Calculated properties

crystal  case  theory  remark  result
HfCl4 on the Hf/N-terminated (100) surface of HfN  -  rev-vdW-DF2  the program warned about an electronic state  shortest bond from adsorbate Hf to surface N 2.12 Å; shortest bond from adsorbate Hf to surface Hf 3.17 Å; shortest bond from adsorbate Cl to surface Hf 2.61 Å; Hf-Cl bond length within the adsorbate 2.50 Å
Hf(OEt)4 adsorbed on TiN(111), with a full layer of NH in the places of the next N  coverage 0.68 per nm², intact  rev-vdW-DF2  an idealized termination  shortest bond from adsorbate Hf to surface N 2.40 Å